At the TPSS level, NbMoAs2 [P21/m] shows a density of states within about 0.4 eV of the Fermi level of 0.558 states/eV per atom.
At the DFT-LDA level, a sheet of CdCl2 (remark: doubtful: it includes the strain energy of another functional's geometry) shows a formation energy of -1.22 eV/atom.
According to DFT (PBE), an isolated sheet of WSe2 (bilayer, parallel stacking, Se over Se) has an ionization potential of 4.98 eV.
At the PET-OMat-S (machine-learned potential) level, Nb2Mo2W2IrPt [P1] (2/2 superlattice) shows a bulk modulus of 248 GPa.